DFT results

| Compound | Case | Method | Remark | Result | experiment |
|---|---|---|---|---|---|
| MoHF3⁺ + H + 2e⁻ channel in electron ionization of gaseous MoH2F3 | - | r2SCAN-D4//ωB97X-D3(BJ) | not checked against measurements | minimum energy thermochemically required for the reaction at 0 K 11.13 eV | - |
| fluorinated (111) surface of cubic bixbyite In2O3, 3.4 F atoms/nm² | reaction In* + 3 F* + 3 Sn(acac)2(g) → In vacancy + In(acac)3(g) + 3 SnF(acac)(g) at a top In atom (originally bonded to 3 O and 3 F), 1.78 nm^2 surface supercell | HSE06-D3(BJ)//r2SCAN+rVV10 | r2SCAN+rVV10 missed its lab check on which materials etch | ΔE_overall per atom removed 3.88 eV | - |
| Ag(100) substrate with a pseudomorphic Ir coating | 1 ML | r2SCAN+rVV10 | - | work function Φ 5.77 eV; shortest adlayer–Ag(substrate) interatomic distance, first adlayer 2.82 Å; Bader charge per atom in the first layer -0.14 e; surface-layer spin moment per atom, magnitude, from Hirshfeld analysis 1.27 Bohr magnetons; surface-layer d-band centre with respect to the Fermi level -1.41 eV | - |
| gas-phase ion-pair formation e⁻ + Si(vinyl)3 → Si(vinyl)2⁺ + C2H3⁻ + e⁻ | - | r2SCAN-D4//ωB97X-D3(BJ) | not checked against measurements | minimum energy thermochemically required for the reaction at 0 K 10.10 eV | - |
| the gas-phase reaction ZnF2 + NH3 → ZnF(NH2) + HF | - | r2SCAN-D4//PBE0-D3(BJ) | not checked against measurements; the saddle lies below the separated products; the reactants first form a complex; the barrier from the reactants' complex may be much higher | enthalpy of activation, ΔH‡, at T = 298 K for a single step, with separated reactants as the zero of enthalpy -18.8 kJ/mol | - |
| clean (100)-oriented TiN surface | reaction SiMe(NMe2)3 → C7H20N3Si* + H* (by C-H scission, with the H going to the surface's N; SiMe(NMe2)3 = tris(dimethylamino)(methyl)silane), simulation cell cross-section 1.16 nm² | r2SCAN+rVV10 | - | final-state (FS) bond length of the new H–N bond 1.04 Å | - |
| fluorite-type Sn2Pt | - | DFT (PBEsol) | - | unit-cell parameter a 6.455 Å | a = 6.43 Å (fluorite type (C1), 298 K) |
| Si | (Ga(Si) + C(i)) complex, M_tot = 1 μ_B at q = 0, M_tot = 0 μ_B at q = -1, metastable state at q = 0 | HSE06 hybrid DFT | - | acceptor ionization energy (-/0) 0.67 eV; charge-state transition level (-/0) under the CBM 0.47 eV | - |
| wurtzite AlN co-doped with Ca (16.7% of cation sites) and Zr (16.7% of cation sites) | σ = 0, Al32Ca8Zr8N48 SQS (one configuration), homogeneous P reversal, wurtzite → h-BN-like → inverted wurtzite | r2SCAN+rVV10 | - | transition-state cell volume normalised by the number of cation sites 23.22 Å3; axial ratio c/a at the transition state 1.279; calculated energy band gap (at the transition state) 1.02 eV | - |
| CuInP2S6-type monolayer of CuInP2Se6 in its polar form | the polar form is taken with its dipole pointing up, doped by two symmetric gates, carriers at 300 K, atoms held fixed | DFT-LDA | not checked against measurements; rough if the carriers fill a light pocket | EF relative to the VBM (ps = 10×10¹³ cm⁻²) -184 meV; EF relative to the VBM (ps = 3×10¹³ cm⁻²) -69 meV; EF relative to the VBM (ps = 1×10¹³ cm⁻²) -11 meV; EF relative to the CBM (ns = 1×10¹³ cm⁻²) 153 meV; EF relative to the CBM (ns = 3×10¹³ cm⁻²) 375 meV | - |
| sp²-bonded a-BN with one extra Na atom | +1 charge state, Fermi level at the middle of the gap, averaged over supercells using the most stable site in each | DD-PBE0 on r2SCAN geometries | not checked against measurements; the glass is a bond-switching model; the glass settled further in some cells | solution energy with a gas-phase Na atom as reference -2.67 eV | - |
| N vacancy close to the Al0.25Ga0.75N(0001)/Al2O3 interface | Ga-face (0001) Al0.25Ga0.75N/Al2O3 interface 1, 1.5 Å on the Al0.25Ga0.75N side, bonded to 1 Al + 3 Ga | r2SCAN meta-GGA | one site in one model; a metastable level in HSE06; the defect moves or rebonds away from this site; not converged with the cell's size; the same calculation in HSE06 missed its lab check | energy of the +3/+2 transition level relative to the valence-band edge of Al0.25Ga0.75N 1.00 eV; energy of the +2/+1 transition level relative to the valence-band edge of Al0.25Ga0.75N 1.03 eV | - |